Computed values

optB88-vdW on rev-vdW-DF2 geometries predicts that an ordered monolayer of the amine C8H19N (R-NH2 → RNH2*, R = octyl) on unfunctionalized NiAl(110) (3.46 molecules/nm², 2 per cell) (remark: not checked against measurements) has a ΔE_rxn per molecule (vs uncoated surface + gas, negative if favourable) of -1.66 eV.